According to rVV10, InB₂N₃ (space group P6₃/m) (external pressure of 1 GPa) has a calculated band gap of 1.98 eV.